FeNb₂S₆ [#12], 2D sheet, 2-layer slab; PBEsol; work function 5.66 eV
BaAg₅Zn₂ [#71], (100) surface, 10.4-Å-thick slab; HSE06; work function 3.29 eV
MgPt₅Al₂ [#139], (100) surface, 6.0-Å-thick slab; PBEsol; work function 4.85 eV
SmAu2Si2 [I4/mmm], (100) surface, 4.3 Å film; PBEsol+U+SOC; work function 4.18 eV
Ti₂As [#62], (001) surface, 16.3-Å-thick slab; r2SCAN; work function 4.05 eV
Nb₃VN₄ [#156], (112̄0) surface, 7.8-Å-thick slab; LDA; work function 4.10 eV
SrAg₅In, thin film exposing the (100) face, t ≈ 7 Å, outermost Ag atoms replaced with Hg; r2SCAN; work function 3.97 eV
TiNbCN [#12], (001) surface, 15.5-Å-thick slab; r²SCAN+rVV10; work function 3.14 eV